Calculated properties

## InGaZnO4 with an amorphous structure, O atom (bonded to 2 In and 1 Ga; 3.11 Å from the defect) at an O vacancy (charge +2; the missing O was bonded to 2 In and 1 Zn; nearest metals In at 2.2 Å, Ga at 2.4 Å, Zn at 2.7 Å, Ga at 3.0 Å and In at 3.0 Å)
HSE06 on r2SCAN geometries results
remark: such values missed their lab check; a learned potential made the glass
nuclear quadrupole coupling constant C_Q of ¹⁷O: 6.09 MHz